Simulation summary

KAgTiTe3 in P21/m; r²SCAN+rVV10; average QTAIM charge of K: 0.79 e; average QTAIM charge of Ag: 0.03 e; average QTAIM charge of Ti: 1.54 e; average QTAIM charge of Te: -0.79 e